Computed values

Within DFT (r2SCAN), a (100) slab of CoFeSi2 (P21) is found to have a ΔE_ads of undissociated H2 at the r²SCAN level of -0.69 eV.
A (210) slab of GaMg2AgS4 (Pmn21) was studied in DFT (r2SCAN), where its ΔE_ads of undissociated H2 at the r²SCAN level equals -0.18 eV.
Within DFT (r2SCAN), a (103) slab of lanthanum oxytelluride (I4/mmm) is found to have a ΔE_ads of undissociated H2 at the r²SCAN level of -0.09 eV.
Within DFT (r2SCAN), the (010) surface of In2Zr3Te6 (C2/m) is found to have a ΔE_ads of undissociated H2 at the r²SCAN level of -0.19 eV.
Within DFT (r2SCAN), the (001) surface of RaNb2O6 (P21/c) is found to have a ΔE_ads of undissociated H2 at the r²SCAN level of -0.09 eV.
A (110) slab of GaNi2Mg3 (Fd-3m) was studied in DFT (r2SCAN), where its ΔE_ads of undissociated H2 at the r²SCAN level equals -0.47 eV.
The (111) surface of LaYMg4 (F-43m) was studied in DFT (r2SCAN), where its ΔE_ads of undissociated H2 at the r²SCAN level equals -0.13 eV.
Within DFT (r2SCAN), a (112) slab of Mn2MoB4 (Immm) is found to have a ΔE_ads of undissociated H2 at the r²SCAN level of -0.12 eV.
Within DFT (r2SCAN), a (11-21) slab of MnHfGe (P-62m) is found to have a ΔE_ads of undissociated H2 at the r²SCAN level of -0.36 eV.
A (11-20) slab of AgTmTe2 (P3m1) was studied in DFT (r2SCAN), where its ΔE_ads of undissociated H2 at the r²SCAN level equals -0.21 eV.
A (010) slab of Zr3HfN (Pmn21) was studied in DFT (r2SCAN), where its ΔE_ads of undissociated H2 at the r²SCAN level equals -0.30 eV.
Within DFT (r2SCAN), a (121) slab of orthorhombic FeLuO3 (Pnma) is found to have a ΔE_ads of undissociated H2 at the r²SCAN level of -0.22 eV.
The (11-21) surface of TaGe2 (P6222) was studied in DFT (r2SCAN), where its ΔE_ads of undissociated H2 at the r²SCAN level equals -0.56 eV.
Within DFT (r2SCAN), a (001) slab of NbLiK2O4 (P21/c) is found to have a ΔE_ads of undissociated H2 at the r²SCAN level of -0.08 eV.
A (0001) slab of Cu6Rh (R-3m) was studied in DFT (r2SCAN), where its ΔE_ads of undissociated H2 at the r²SCAN level equals -0.37 eV.
Within DFT (r2SCAN), the (001) surface of Ba2CuO3 (Immm) is found to have a ΔE_ads of undissociated H2 at the r²SCAN level of -0.11 eV.
The (111) surface of Zr4Zn2O (Fd-3m) was studied in DFT (r2SCAN), where its ΔE_ads of undissociated H2 at the r²SCAN level equals -0.49 eV.
The (110) surface of Cr3MnAl2 (P4mm) was studied in DFT (r2SCAN), where its ΔE_ads of undissociated H2 at the r²SCAN level equals -0.24 eV.
The (102) surface of stannite CuZn2GaSe4 (I-42m) was studied in DFT (r2SCAN), where its ΔE_ads of undissociated H2 at the r²SCAN level equals -0.05 eV.
Within DFT (r2SCAN), a (31-1) slab of ZnCu4Ni3 (C2/m) is found to have a ΔE_ads of undissociated H2 at the r²SCAN level of -0.48 eV.
A (001) slab of barium tetratitanate (Pmmn) was studied in DFT (r2SCAN), where its ΔE_ads of undissociated H2 at the r²SCAN level equals -0.09 eV.
The (001) surface of La9Sb5O5 (P4/n) was studied in DFT (r2SCAN), where its ΔE_ads of undissociated H2 at the r²SCAN level equals -0.08 eV.
Within DFT (r2SCAN), a (100) slab of Sc5AsSe4 (Immm) is found to have a ΔE_ads of undissociated H2 at the r²SCAN level of -0.28 eV.
A (001) slab of Sc4LiO5 (I4/m) was studied in DFT (r2SCAN), where its ΔE_ads of undissociated H2 at the r²SCAN level equals -0.08 eV.
Within DFT (r2SCAN), a (114) slab of Al3AgAs2Te2 (P-4m2) is found to have a ΔE_ads of undissociated H2 at the r²SCAN level of -0.08 eV.
The (10-1) surface of PbTi2O6 (C2/m) was studied in DFT (r2SCAN), where its ΔE_ads of undissociated H2 at the r²SCAN level equals -0.08 eV.
The (11-20) surface of Nb3W5 (R3m) was studied in DFT (r2SCAN), where its ΔE_ads of undissociated H2 at the r²SCAN level equals -0.34 eV.
Within DFT (r2SCAN), the (001) surface of ZrVGe (I4/mmm) is found to have a ΔE_ads of undissociated H2 at the r²SCAN level of -0.30 eV.
A (01-18) slab of SnScO2 (R-3m) was studied in DFT (r2SCAN), where its ΔE_ads of undissociated H2 at the r²SCAN level equals -0.11 eV.
Within DFT (r2SCAN), the (001) surface of LaAsO4 (I41/a) is found to have a ΔE_ads of undissociated H2 at the r²SCAN level of -0.12 eV.
A (100) slab of triclinic W2La2O9 was studied in DFT (r2SCAN), where its ΔE_ads of undissociated H2 at the r²SCAN level equals -0.11 eV.
The (11-21) surface of ZrCoGa (P-62m) was studied in DFT (r2SCAN), where its ΔE_ads of undissociated H2 at the r²SCAN level equals -0.30 eV.